r2SCAN run on amorphous phase of InGaZnO4 (3 K/ps quench), O atom (bonded to 1 In, 1 Ga and 1 Zn at 1.83 to 2.10 Å) (the lower in coupling of 2 such), pristine structure from quench run 1 (remark: such values missed their lab check; a learned potential made the glass) finished: electric quadrupole coupling constant C_Q of the O-17 nucleus = 4.70 MHz, asymmetry parameter of the nuclear quadrupole interaction = 0.80